compound & space group & case & functional & remark & result \\
\hline
orthorhombic bismuth selenide & Pnma, no. 62 & ε$_{biax}$ = -1.5% in the (001) plane & r2SCAN meta-GGA & - & longest distance from Se to its first shell of neighbours 3.204 Å; strain normal to the (001) plane 0.999 % \\
Ti$_{2}$SiC & P6$_{3}$/mmc, no. 194 & - & DFT (PBEsol) & - & volume 12.6 Å³/atom \\
HfCoPdIn & F-43m, no. 216 & - & MACE-MPA-0 (machine-learned potential) & - & volume 16.5 Å³/atom \\
C$_{16}$H$_{12}$N$_{8}$Se$_{2}$ & P-1, no. 2 & external pressure of 3 GPa & DFT-LDA & doubtful & mean electron mass 4.65 m_e \\